## amorphous SiO2 surface with OSiMe3 and OH coverages of 2.1 and 2.1 nm⁻², respectively, etch step (*O)3Si(OSi(CH3)3) + H2O(g) → (*O)2Si(OH)(OSi(CH3)3) + *OH (H2O breaking the Si-O back bond), scission of the 1.65 Å bond at the Si with starting Si-O bonds of 1.59, 1.61, 1.65 and 1.65 Å, in-plane cell area 1.45 nm²
RPBE//r2SCAN+rVV10 results
remark: not checked against measurements; one patch of a glass that a learned potential made; one site of one small amorphous model
initial-state adsorption energy E_ad (negative for binding): -0.04 eV
reaction energy from separated reactants to product: -1.21 eV
ΔE_r for the best of the sites examined (separated reactants to product): -1.17 eV

## H-covered Si(110) surface, apart from the reacting sites, reaction Ge2H6(g) → Ge2H5* + H* (dissociative adsorption) at two top atoms that face each other across a trough (bare Si and bare Si), 1.25 nm² simulation cell
HSE06-D3(BJ)//r2SCAN+rVV10 results
remark: not checked against measurements
pre-reaction adsorption energy, negative when bound: -0.52 eV
reaction energy relative to the separated reactants: -2.86 eV

## Ge(100)-(2×1):H with one H per dimer atom, etch step (*Ge)2GeI2 + HI(g) → (*Ge)GeI3 + *GeH (HI breaking the Ge-Ge back bond; once the site has reacted with 1 HI), lateral cell size: 1.28 nm²
HSE06-D3(BJ)//r2SCAN+rVV10 with a ωB97M-V cluster correction results
remark: not checked against measurements
initial-state adsorption energy E_ad (negative for binding): -0.32 eV
reaction energy from separated reactants to product: -0.43 eV